{"compound": "Ag₃AlY₆", "space_group": "P2₁/m", "method": "r2SCAN", "ħω_p [eV]": 1.59, "root mean square (RMS) electron velocity on the Fermi surface [×10⁵ m/s]": 1.94, "product of resistivity and mean free path [×10⁻¹⁶ Ω m²]": 40.3, "smallest intraband plasma frequency [eV]": 1.44, "largest principal value of ω_p [eV]": 1.67, "figure of merit ρλ along the optimal transport axis [×10⁻¹⁶ Ω m²]": 36.8}
{"compound": "Al₃Sc₄Sn", "space_group": "Pmm2", "method": "r2SCAN", "ħω_p [eV]": 3.01, "root mean square (RMS) electron velocity on the Fermi surface [×10⁵ m/s]": 3.04, "product of resistivity and mean free path [×10⁻¹⁶ Ω m²]": 17.5, "smallest intraband plasma frequency [eV]": 2.37, "largest principal value of ω_p [eV]": 3.82, "figure of merit ρλ along the optimal transport axis [×10⁻¹⁶ Ω m²]": 11.0}
{"compound": "S₂Sc₃", "space_group": "R3̄c", "method": "r2SCAN", "ħω_p [eV]": 2.70, "root mean square (RMS) electron velocity on the Fermi surface [×10⁵ m/s]": 2.84, "product of resistivity and mean free path [×10⁻¹⁶ Ω m²]": 20.3, "smallest intraband plasma frequency [eV]": 2.46, "largest principal value of ω_p [eV]": 3.14, "figure of merit ρλ along the optimal transport axis [×10⁻¹⁶ Ω m²]": 15.3}
{"compound": "LaZnZr₂", "space_group": "P4mm", "method": "r2SCAN", "ħω_p [eV]": 3.64, "root mean square (RMS) electron velocity on the Fermi surface [×10⁵ m/s]": 3.23, "product of resistivity and mean free path [×10⁻¹⁶ Ω m²]": 13.4, "smallest intraband plasma frequency [eV]": 2.91, "largest principal value of ω_p [eV]": 3.96, "figure of merit ρλ along the optimal transport axis [×10⁻¹⁶ Ω m²]": 11.0}